When the reaction Al* + F* + SiH4(g) → AlH* + SiH3F(g) at a top Al atom (originally bonded to 6 F) on α-AlF3(01-12) at the hexacoordinated surface site (cell area 1.92 nm²) is calculated with r²SCAN+rVV10 (remark: not checked against measurements), the reaction energy of the ligand's uptake is 0.82 eV. We ran r²SCAN+rVV10//rev-vdW-DF2 on loss of CH3 from adsorbed Ti(CH3)Cl3, giving TiCl3* and CH3*, on Al-terminated Al3Ti(110) already carrying 7.1 CH3 per nm² (A = 1.4 nm²) (remark: the same calculation in rev-vdW-DF2 missed its lab check on clean surfaces' barriers; an adsorbed state may be short-lived; the layer has a lower arrangement that the search missed; the saddle has no imaginary mode on a rigid slab; the program warned about an electronic state; the search may have missed a lower arrangement of the layer; the layer is metastable; a lower path may have been missed) and found that its activation barrier from the adsorbed reactant is 1.22 eV.